Computed values

At the DFT-r2SCAN level, ordered Ga₀.₅Al₁.₅NAs (Cm) shows a unit-cell parameter a of 12.95 Å, a b of 3.556 Å, a length of lattice vector c of 6.137 Å, a density of 4.344 g/cm^3, an average nearest-neighbor distance ⟨dNN⟩ of 2.076 Å and a β (conventional cell) of 117.3 deg. According to DFT-PBEsol, HfS (P6₃/mmc) has an in-plane ρλ product of 19.32 10⁻¹⁶ Ω m² and a ρλ along the c-axis of 21.96 10⁻¹⁶ Ω m².